First-principles data

According to r²SCAN, Sn2In2Rh3 (R-3m) has a volumetric mass density of 9.99 g/cm³, a signed distance to the hull of all other phases (positive above) of 13 meV atom⁻¹, a cohesive energy of 4.42 eV per atom and a D(E_F) of 0.25 per eV per atom.
At the LAK level, Cs2SiP2 (Ibam) shows a volumetric mass density of 3.51 g/cm³ and a signed distance to the hull of all other phases (positive above) of -117 meV atom⁻¹.
According to r²SCAN, Mo2Hg2O7 (P-1) has a volumetric mass density of 7.05 g/cm³, a signed distance to the hull of all other phases (positive above) of -7 meV atom⁻¹ and a cohesive energy of 4.55 eV per atom.
According to r²SCAN+U, Fe2BaO4 (Cmc2_1) has a volumetric mass density of 4.77 g/cm³ and a signed distance to the hull of all other phases (positive above) of -24 meV atom⁻¹. In experiments on Fe2BaO4 (Cmc21), the density is 4.806 g/cm³ (orthorhombic, X-ray density, XRD Rietveld refinement).
At the r²SCAN level, Pb2ZnBeAs4 (I-4) shows a volumetric mass density of 6.54 g/cm³, a signed distance to the hull of all other phases (positive above) of 80 meV atom⁻¹ and a D(E_F) of 0.02 per eV per atom.
At the r²SCAN+rVV10 level, Ag2RbBr3 (Cmcm) shows a volumetric mass density of 4.75 g/cm³, a signed distance to the hull of all other phases (positive above) of 40 meV atom⁻¹ and a cohesive energy of 2.85 eV per atom.
At the r²SCAN level, Tc3Os (P63/mmc) shows a volumetric mass density of 14.21 g/cm³, a signed distance to the hull of all other phases (positive above) of -5 meV atom⁻¹, a cohesive energy of 6.76 eV per atom and a D(E_F) of 0.85 per eV per atom.
At the optB86b-vdW level, Ge3Te4 (R-3m) shows a volumetric mass density of 6.30 g/cm³, a signed distance to the hull of all other phases (positive above) of 26 meV atom⁻¹ and a D(E_F) of 0.63 per eV per atom.
According to r²SCAN, Ni12Sc2P7 (P-6) has a volumetric mass density of 6.82 g/cm³, a signed distance to the hull of all other phases (positive above) of -27 meV atom⁻¹, a cohesive energy of 4.97 eV per atom and a D(E_F) of 0.52 per eV per atom.
According to r²SCAN, Mg2VO4 (I41/amd) has a volumetric mass density of 3.77 g/cm³, a signed distance to the hull of all other phases (positive above) of 45 meV atom⁻¹ and a cohesive energy of 5.59 eV per atom. Experimentally, Mg2VO4 (spinel, Fd-3m) has a density of 3.66 g/cm³ (X-ray density).
According to r²SCAN+rVV10, CaLi2I4 (C2/m) has a volumetric mass density of 3.75 g/cm³, a signed distance to the hull of all other phases (positive above) of 23 meV atom⁻¹ and a cohesive energy of 3.16 eV per atom.
At the r²SCAN level, PtY3 (Pnma) shows a volumetric mass density of 6.84 g/cm³, a signed distance to the hull of all other phases (positive above) of -7 meV atom⁻¹, a cohesive energy of 5.27 eV per atom and a D(E_F) of 0.97 per eV per atom.
According to optB86b-vdW, ZnBa2 (I4/mmm) has a volumetric mass density of 4.60 g/cm³, a signed distance to the hull of all other phases (positive above) of -11 meV atom⁻¹ and a D(E_F) of 1.15 per eV per atom.
At the r²SCAN level, γ-Ca2SiO4 (Pnma) shows a volumetric mass density of 2.98 g/cm³, a signed distance to the hull of all other phases (positive above) of -24 meV atom⁻¹ and a cohesive energy of 6.21 eV per atom. When it is measured, the density is 2.96 g/cm³ (γ, powder, X-ray diffraction).
At the r²SCAN+rVV10 level, SiTeS (C2/m) shows a volumetric mass density of 3.48 g/cm³, a signed distance to the hull of all other phases (positive above) of 40 meV atom⁻¹ and a cohesive energy of 3.84 eV per atom.
According to rev-vdW-DF2, ordered Sn0.5Ge0.5Se (Pmc2_1) has a volumetric mass density of 5.72 g/cm³ and a signed distance to the hull of all other phases (positive above) of 10 meV atom⁻¹.
According to r²SCAN, AlAgGeSe4 (I-4) has a volumetric mass density of 4.88 g/cm³, a signed distance to the hull of all other phases (positive above) of -1 meV atom⁻¹ and a cohesive energy of 3.48 eV per atom.
At the r²SCAN level, RhW5Nb6 (Immm) shows a volumetric mass density of 13.09 g/cm³, a signed distance to the hull of all other phases (positive above) of 34 meV atom⁻¹, a cohesive energy of 7.10 eV per atom and a D(E_F) of 0.49 per eV per atom.
According to r²SCAN+rVV10, NaLi3(NH2)4 (I-4) has a volumetric mass density of 1.28 g/cm³, a signed distance to the hull of all other phases (positive above) of 3 meV atom⁻¹ and a cohesive energy of 3.29 eV per atom.
According to r²SCAN, Ni5Ge2 (P63cm) has a volumetric mass density of 9.06 g/cm³, a signed distance to the hull of all other phases (positive above) of 15 meV atom⁻¹, a cohesive energy of 4.67 eV per atom and a D(E_F) of 0.59 per eV per atom.
According to r²SCAN+U, SnMn2CeO6 (R3) has a volumetric mass density of 6.01 g/cm³ and a signed distance to the hull of all other phases (positive above) of 78 meV atom⁻¹.
According to r²SCAN, Mn2Hf (P6_3/mmc) has a volumetric mass density of 10.08 g/cm³, a signed distance to the hull of all other phases (positive above) of -76 meV atom⁻¹, a cohesive energy of 4.46 eV per atom and a D(E_F) of 0.49 per eV per atom.
At the r²SCAN level, KCu4As2 (R-3m) shows a volumetric mass density of 5.90 g/cm³, a signed distance to the hull of all other phases (positive above) of -15 meV atom⁻¹, a cohesive energy of 3.39 eV per atom and a D(E_F) of 0.28 per eV per atom.
At the r²SCAN level, HgPd5Se (P4/mmm) shows a volumetric mass density of 11.52 g/cm³, a signed distance to the hull of all other phases (positive above) of -18 meV atom⁻¹ and a D(E_F) of 0.34 per eV per atom.